First-principles data

formula, case, functional, remark, result
a free-standing (101) film of 8 cation layers cut from polar orthorhombic (Pca21) Hf0.5Zr0.5O2, "polar axis c, Hf and Zr in alternate planes, with 2 × (F⁻ added on the positive face and O replaced by F on the negative face) per 37 Å² cell", r2SCAN+rVV10, not checked against measurements; it may have no barrier to the lower form; only metastable, change from the bulk in the spacing between cation layers 7 and 8 (counted from the polarization's positive face) -12.2 %
free-standing (011) slab of polar orthorhombic (Pca21) HfO2 with 12 cation layers, "polarization along c, 1 OH⁻ adsorbed on the positive surface and 1 H⁺ on the negative surface per 37 Å² cell", r2SCAN+rVV10, not checked against measurements, change from the bulk in the spacing between cation layers 7 and 8 (counted from the polarization's positive face) -0.4 %; change from the bulk in the spacing between cation layers 8 and 9 (counted from the polarization's positive face) 0.8 %; change from the bulk in the spacing between cation layers 9 and 10 (counted from the polarization's positive face) -1.4 %; change from the bulk in the spacing between cation layers 10 and 11 (counted from the polarization's positive face) 4.4 %; change from the bulk in the spacing between cation layers 11 and 12 (counted from the polarization's positive face) -9.6 %
free-standing (111) slab of polar orthorhombic (Pca21) ZrO2 with 8 cation layers, "polar axis ∥ c, surface O-to-F exchange (2 F per O) at a coverage of 4 exchanged O per 46 Å² on each face", r2SCAN+rVV10, not checked against measurements, change from the bulk in the spacing between cation layers 7 and 8 (counted from the polarization's positive face) 9.6 %
freestanding rutile-type TiO2 (P42/mnm) nanosheet with (100) faces and a thickness of 10 cation layers, clean surface, r2SCAN+rVV10, this method missed its lab check, change from the bulk in the spacing between cation layers 7 and 8 (counted from the face with the higher vacuum level) -0.7 %; change from the bulk in the spacing between cation layers 8 and 9 (counted from the face with the higher vacuum level) 1.8 %; change from the bulk in the spacing between cation layers 9 and 10 (counted from the face with the higher vacuum level) -2.3 %
a free-standing (0001) film of 10 cation layers cut from wurtzite (P63mc) GaN, bare, r2SCAN+rVV10, this method missed its lab check; the relaxation didn't fully converge, change from the bulk in the spacing between cation layers 7 and 8 (counted from the polarization's positive face) -0.4 %; change from the bulk in the spacing between cation layers 8 and 9 (counted from the polarization's positive face) -0.2 %; change from the bulk in the spacing between cation layers 9 and 10 (counted from the polarization's positive face) 0.5 %
10-cation-layer free-standing (0001) slab of hexagonal wurtzite AlN (P63mc), "2×2 supercell, 3 OH⁻ adsorbed on the positive surface and as many H⁺ on the negative surface per 33 Å² cell", r2SCAN+rVV10, not checked against measurements, change from the bulk in the spacing between cation layers 7 and 8 (counted from the polarization's positive face) 0.4 %; change from the bulk in the spacing between cation layers 8 and 9 (counted from the polarization's positive face) 0.4 %; change from the bulk in the spacing between cation layers 9 and 10 (counted from the polarization's positive face) 0.6 %
"freestanding Ga2O3 membrane with (010) faces and 10 cation layers, taken from the β polymorph (C2/m)", "indices based on a 12.2 × 3.0 × 5.8 Å unit cell, F substituted for 2 O per 69 Å² on each face, 2 F per O removed", r2SCAN+rVV10, not checked against measurements, change from the bulk in the spacing between cation layers 7 and 8 (counted from the face with the higher vacuum level) -1.4 %; change from the bulk in the spacing between cation layers 8 and 9 (counted from the face with the higher vacuum level) 4.5 %; change from the bulk in the spacing between cation layers 9 and 10 (counted from the face with the higher vacuum level) -8.7 %